First-principles data

| formula | symmetry | method | remark | a [Å] | unit-cell parameter b [Å] | c lattice constant [Å] | crystallographic angle β [degrees] |
|---|---|---|---|---|---|---|---|
| In$_{4}$(P$_{2}$S$_{6}$)$_{3}$ | P2$_{1}$/c | B3LYP | it relaxed far from the starting structure | 11.728 | 10.791 | 18.806 | 101.64 |